DFT results

When a C-on-O substitution next to interstitial Cu in corundum (aluminum oxide) (charge 0, spin 1/2, about C1 symmetry, nucleus: O with 4 Al at 1.88 to 2.14 Å and 1 Cu at 2.10 Å, 2.1 Å from the atom with the most spin) is calculated with r2SCAN on HSE06 geometries (remark: in a test radical the isotropic part was over 25% off the all-electron value), the ¹⁷O A_iso is -17.7 MHz and the uniaxial hyperfine constant b of the oxygen-17 nucleus (A∥ = a + 2b) is -5.72 MHz.
When a Cd-on-Sn substitution in tetragonal rutile tin dioxide (charge +1, spin 3/2, about C1 symmetry, nucleus: Sn with 6 O at 1.99 to 2.11 Å, 2.11 Å from the atom with the most spin) is calculated with r2SCAN on HSE06 geometries (remark: the isotropic part lacks core polarization), the Fermi contact term of the ¹¹⁹Sn hyperfine interaction is 62.7 MHz and the anisotropic part (A∥ − a)/2 of the ¹¹⁹Sn hyperfine interaction is 1.55 MHz.
When the reaction NH3(g) → N(surface) + 3/2 H2(g) on Nb(110) surface carrying 19.6 adsorbed nitrogen atoms per nm², with no termination before adsorption (0.92 nm² cell) is calculated with rev-vdW-DF2//r2SCAN+rVV10 (remark: r2SCAN+rVV10 missed its lab check), the mean energy of reaction for building up this coverage from zero is -1.65 eV.
We ran B3LYP-D4/C-PCM on H2O2-mediated cleavage of the Mo–N bond in aqueous solution (O–O bond preserved, oxidised molybdenum nitride surface modelled as a MoO2(OH)-NHMoO2OH cluster) (3 further explicit waters, etchant at 1 mol/L, a path on which the metal first binds the new group) (remark: this method missed its lab check; the metal has fewer neighbors than in many solids, so may react far more easily than its film; the metal may hold too few waters; ωB97M-V's barriers on metals are below measured ones; forms with a further bridge, which can be much lower, were left out) and found that its rise in G at 25 °C evaluated between the same two points as the ωB97M-V barrier is 6.4 kJ mol⁻¹.
We ran LAK on r2SCAN geometries on an O atom (bonded to 3 In and 1 Ga; 2.96 Å from the defect) at an O vacancy (charge +2; the missing O was bonded to 2 In and 2 Ga; nearest metals Ga at 2.4 Å, In at 2.5 Å, Ga at 2.6 Å, In at 2.9 Å and In at 3.6 Å) in amorphous InGaZnO_x (In/Ga/Zn molar ratio 2/3/1) (remark: such values missed their lab check; a learned potential made the glass) and found that its ¹⁷O quadrupolar coupling constant C_Q is 3.11 MHz.
We ran r2SCAN ΔSCF on r2SCAN+rVV10 geometries on a C atom (bonded to 3 H and Ga; C-Ga 1.96 Å) of intact adsorbed GaMe3 on clean GaAs(110) (coverage 0.74 per nm²) (remark: its lab check passed, but had no case like this; at best metastable, as a reacted form is lower) and found that its C 1s binding energy (referenced to the vacuum level of the adsorbate-free surface, calibrated to one measured line) is 288.16 eV.
We ran rev-vdW-DF2 on germanium replacing one silicon atom in the outermost layer of the (0001) surface of Ti5Si3 terminated by silicon and titanium (remark: this method missed its lab check on pure metals; reference state: run without spin, though it may be magnetic) and found that its energy of segregation from the corresponding site 5.1 Å deep to this site (negative if favorable) is -0.38 eV.
When a La-on-Zr substitution next to interstitial H in ordered Hf0.5Zr0.5O2 [Pc, #7] (polar orthorhombic phase, Hf and Zr in alternate (001) planes, charge -1, spin 1/2, about C1 symmetry, nucleus: O with 2 Hf at 2.13 to 2.19 Å and 2 Zr at 2.14 to 2.18 Å, 2.18 Å from the atom with the most spin) is calculated with PBEsol on HSE06 geometries (remark: this charge is never the stable one), the ¹⁷O A_iso is 0.02 MHz, the uniaxial hyperfine constant b of the oxygen-17 nucleus (A∥ = a + 2b) is -5.60 MHz, the ¹⁷O CQ is -0.90 MHz and the site spin magnetisation (Voronoi-cell integration) is 0.072 electrons.